| formula | space group | system | theory | nearest-neighbor Mg–O distance [angstrom] | bond-stretching force constant k between Mg and its nearest O neighbor [eV/Å²] | interatomic distance r_Mg–O (2nd nearest O) [angstrom] | radial Mg–O force constant kr (2nd closest neighbouring O atom) [eV/Å²] | 3rd shortest Mg–O interatomic distance [angstrom] | spring constant for stretching between magnesium and the 3rd closest oxygen atom [eV/Å²] |
|---|---|---|---|---|---|---|---|---|---|
| monoclinic HfO2 | P21/c | interstitial Mg, charge +2 | r²SCAN | 1.89 | 9.6 | 1.92 | 8.3 | 1.99 | 4.7 |